Ba₃NiSn₂O₉ (barium nickel tin oxide) in #164
functional: r²SCAN+U
bulk-to-shear modulus ratio: 1.38
speed of longitudinal sound waves: 5.61 km/s
speed of sound (transverse waves): 3.40 km/s
Debye velocity: 3.76 km/s
ΘD: 470 K
minimum lattice thermal conductivity κ_min: 1.2 W/(m K)

NaBaP₃O₉ in #19
functional: DFT (r2SCAN)
bulk-to-shear modulus ratio: 1.59
speed of longitudinal sound waves: 4.61 km/s
speed of sound (transverse waves): 2.69 km/s
Debye velocity: 2.99 km/s
ΘD: 368 K
minimum lattice thermal conductivity κ_min: 0.95 W/(m K)

Ru2HfGe in Fm-3m
functional: DFT (r2SCAN)
bulk-to-shear modulus ratio: 2.08
speed of longitudinal sound waves: 5.53 km/s
speed of sound (transverse waves): 2.99 km/s
Debye velocity: 3.34 km/s
ΘD: 403 K
minimum lattice thermal conductivity κ_min: 1.1 W/(m K)

intermetallic Y₈NiAu₂ in #12
functional: DFT (r2SCAN)
remark: metallic, and in good metals electrons carry most of the heat
bulk-to-shear modulus ratio: 2.56
speed of longitudinal sound waves: 3.60 km/s
speed of sound (transverse waves): 1.83 km/s
Debye velocity: 2.05 km/s
ΘD: 204 K
minimum lattice thermal conductivity κ_min: 0.45 W/(m K)

ordered Rb₀.₅K₀.₅HgAs in #164
functional: r²SCAN+rVV10
remark: metallic, and in good metals electrons carry most of the heat
bulk-to-shear modulus ratio: 1.62
speed of longitudinal sound waves: 3.05 km/s
speed of sound (transverse waves): 1.77 km/s
Debye velocity: 1.97 km/s
ΘD: 188 K
minimum lattice thermal conductivity κ_min: 0.38 W/(m K)

intermetallic Au₃GaAl₂ in #11
functional: DFT (r2SCAN)
remark: metallic, and in good metals electrons carry most of the heat
bulk-to-shear modulus ratio: 2.72
speed of longitudinal sound waves: 3.82 km/s
speed of sound (transverse waves): 1.90 km/s
Debye velocity: 2.13 km/s
ΘD: 245 K
minimum lattice thermal conductivity κ_min: 0.63 W/(m K)

intermetallic Sc₄Pt₂CuZn in #166
functional: DFT (r2SCAN)
remark: metallic, and in good metals electrons carry most of the heat
bulk-to-shear modulus ratio: 2.60
speed of longitudinal sound waves: 4.70 km/s
speed of sound (transverse waves): 2.37 km/s
Debye velocity: 2.66 km/s
ΘD: 304 K
minimum lattice thermal conductivity κ_min: 0.78 W/(m K)

Sr₂ScGeSe₅ in #36
functional: r²SCAN+rVV10
remark: metallic, and in good metals electrons carry most of the heat
bulk-to-shear modulus ratio: 1.78
speed of longitudinal sound waves: 4.00 km/s
speed of sound (transverse waves): 2.27 km/s
Debye velocity: 2.52 km/s
ΘD: 253 K
minimum lattice thermal conductivity κ_min: 0.54 W/(m K)